Calculated properties

monoclinic BLiNiO₃ (#9) was studied in PBE+U, where its lattice parameter a equals 5.270 angstrom, its b lattice parameter equals 8.763 angstrom, its cell length c equals 9.979 angstrom and its lattice parameter β (conventional cell) equals 91.70 deg.

Within PBEsol, orthorhombic FeLa₄Mn₃Si₄ (#25) ((001)-plane biaxial strain: -3%) is found to have a lattice parameter a of 3.913 angstrom, a b lattice parameter of 7.785 angstrom, a cell length c of 7.641 angstrom, a density ρ of 6.339 g/cm³, an avg. NN distance rNN of 2.546 angstrom and a shortest La nearest-neighbour distance of 2.986 angstrom.

monoclinic ordered PtNiGe₀.₅Si₁.₅ (#6) ((010)-plane biaxial strain: -0.8%) was studied in PBEsol, where its lattice parameter a equals 5.356 angstrom, its b lattice parameter equals 3.551 angstrom, its cell length c equals 5.755 angstrom, its density ρ equals 10.08 g/cm³, its avg. NN distance rNN equals 2.369 angstrom and its shortest Ni nearest-neighbour distance equals 2.351 angstrom.

W2MoO9 (Cmmm) (-2% uniaxial strain along [010]) was studied in PBEsol, where its lattice parameter a equals 7.442 angstrom, its b lattice parameter equals 12.54 angstrom, its cell length c equals 3.806 angstrom, its density ρ equals 5.681 g/cm³, its avg. NN distance rNN equals 1.892 angstrom and its shortest O nearest-neighbour distance equals 1.878 angstrom.